DFT results

Crystal & Space group & Method & Remark & Result \\
\hline
AgPd$_{2}$Ta & No. 123 & r²SCAN & - & permittivity at 633 nm (ε1) -6.7; permittivity at 633 nm (ε2) 15 \\
Cs$_{2}$F$_{7}$Ta & No. 15 & r²SCAN & - & quadrupole coupling size (Ta) 1440 MHz; highest NQR line (Ta) 284 MHz \\
CaCoLaY$_{2}$ & No. 123 & r²SCAN & - & mean Bader charge (Ca) 1.00 e; mean Bader charge (La) 0.59 e; mean Bader charge (Y) 0.56 e; mean Bader charge (Co) -2.70 e \\
InRhSm & No. 189 & r²SCAN & - & mean Bader charge (Sm) 1.47 e; mean Bader charge (Rh) -1.41 e; mean Bader charge (In) -0.06 e \\
YIrAl & Pbcm & r²SCAN & - & unscreened plasma energy of free electrons 3.48 eV; least unscreened plasma energy over polarisations 2.06 eV; lowest plasmon 16.21 eV; sunlight absorbed by an opaque piece 47 %; daylight through a 10 nm film 24 %; width of hyperbolic range 0.00 eV \\
Hf$_{5}$IrNi$_{2}$ & No. 140 & r²SCAN & - & width of hyperbolic range 0.00 eV; mean interband ε2 from 800 to 2500 nm 48 \\
ScSeS & P21 & r²SCAN & - & colour CIELAB (L*) 60; colour CIELAB (a*) -2; colour CIELAB (b*) -10; colour CIELAB (C*) 10 \\
MgS$_{8}$Ti$_{4}$ & No. 12 & r²SCAN & - & wavelength (dip in reflectance) 440 nm; reflectance (dip in reflectance) 21 % \\
KSrPd4 & F-43m & r²SCAN & - & electrons per atom (filled shells, K 3p) 6.0; band centre from the Fermi level (filled shells, K 3p) -14.29 eV; electrons per atom (filled shells, Pd 4d) 9.5; band centre from the Fermi level (filled shells, Pd 4d) -2.26 eV \\
CuTa$_{2}$O$_{6}$ (copper(II) tantalate) & No. 12 & r2SCAN+U & - & nearest neighbours (Ta–O) 1.80 Å; nearest neighbours (Cu–O) 1.90 Å \\
Ag$_{4}$Ba$_{3}$Pt$_{2}$ & No. 12 & r²SCAN & - & nearest neighbours (Pt–Ag) 2.72 Å; nearest neighbours (Ba–Pt) 3.34 Å; nearest neighbours (Ba–Ag) 3.39 Å \\
Al$_{6}$B$_{8}$EuO$_{24}$Y & No. 5 & r²SCAN & - & energy above hull 0.0 meV/atom; cohesive energy 6.67 eV/atom; density 4.01 g/cm³ \\
CrAg7 & Fm-3m & r²SCAN & - & magnetisation 0.39 T; spin polarisation at Fermi level -18 % \\
Cu2Au6Ge & C2/m & r²SCAN & - & elastic constant (C46) 0.7 GPa \\
BeFPSr & No. 129 & r²SCAN & - & electron mass (in the ab plane) 0.41 m_e; electron mass (along c) 3.9 m_e \\
C3H8CaNO7P & P21 & r2SCAN+rVV10 shifted to the HSE06 gap & - & refractive index at 589 nm (at 25° from a) 1.57; refractive index at 589 nm (at 10° from c) 1.63; refractive index at 589 nm (along b) 1.63 \\
Ta6C3N & R3 & r²SCAN & metallic, and in good metals electrons carry most of the heat & electronic thermal conductivity by Wiedemann Franz at 300 K 9.1 W/(m K); bulk over shear modulus 2.13; longitudinal sound speed 5.73 km/s; transverse sound speed 3.08 km/s; mean sound speed 3.44 km/s; Debye temperature 439 K; minimum lattice thermal conductivity 1.2 W/(m K) \\
Ga$_{6}$Y$_{5}$ & No. 65 & r²SCAN & metallic, and in good metals electrons carry most of the heat & bulk over shear modulus 1.44; longitudinal sound speed 5.04 km/s; transverse sound speed 3.02 km/s; mean sound speed 3.34 km/s; Debye temperature 349 K; minimum lattice thermal conductivity 0.76 W/(m K) \\
B$_{2}$IrLa$_{2}$N$_{2}$Ru & No. 115 & r²SCAN & - & volume 14.1 Å³/atom \\
MgGaAlO4 & P4122 & r²SCAN & - & distance to the next valence band 0.00 eV \\
LaAt2Br & Cmcm & r2SCAN+rVV10 & - & mean Bader charge (La) 1.85 e; mean Bader charge (At) -0.58 e; mean Bader charge (Br) -0.69 e \\
CuK$_{4}$O$_{12}$Pu$_{3}$ & No. 139 & r2SCAN+U & - & mean Bader basin volume (K) 17.6 Å³; mean Bader basin volume (Cu) 10.7 Å³; mean Bader basin volume (Pu) 13.5 Å³; mean Bader basin volume (O) 14.2 Å³ \\
CdCl$_{5}$CoK & No. 15 & HSE06 & - & calculated least direct gap 4.59 eV \\
C18H20MnN4O8 & P-1 & r2SCAN+rVV10 & - & hole mass (at 11° from the normal to the ab plane) 24 m_e \\
La3Ir2Zn3 & Cmcm & r²SCAN & - & interband ε2 (3 eV) 14; interband ε2 (5 eV) 6.0 \\
S$_{2}$TbTl & No. 166 & GW (G₀W₀@r2SCAN) & 4f levels left out & calculated least direct gap 3.71 eV; quasiparticle weight at valence top 0.78; quasiparticle weight at conduction bottom 0.81; calculated band gap with spin-orbit coupling 2.51 eV; calculated least direct gap with spin-orbit coupling 3.66 eV \\
Bi$_{2}$RuSc$_{8}$ & No. 71 & r²SCAN & - & volume 22.9 Å³/atom \\
Co$_{4}$RhTa & No. 216 & r²SCAN & - & states at Fermi level with spin-orbit coupling 1.01 per eV per atom; cohesive energy with spin-orbit coupling 5.38 eV/atom \\
HInTe & No. 12 & r2SCAN+rVV10 & - & formation energy -0.27 eV/atom \\
C$_{16}$H$_{24}$N$_{6}$O$_{6}$S$_{2}$ & No. 2 & r2SCAN+rVV10 & - & electrons per atom (filled shells, N 2p) 4.2; band centre from the valence band top (filled shells, N 2p) -5.19 eV; electrons per atom (filled shells, S 3p) 1.5; band centre from the valence band top (filled shells, S 3p) -6.55 eV \\
Ge$_{6}$Nb$_{2}$Ti & No. 21 & r²SCAN & - & bulk modulus 146 GPa \\
Hf$_{2}$MnNa$_{2}$Se$_{6}$ & No. 12 & r2SCAN+rVV10 shifted to the HSE06 gap & - & calculated onset above band gap 0.22 eV; onset of direct absorption at 10 per μm 2.51 eV; direct absorption at 589 nm 0.70 per μm; efficiency of an ideal solar cell 0.5 μm thick by direct absorption 18.3 % \\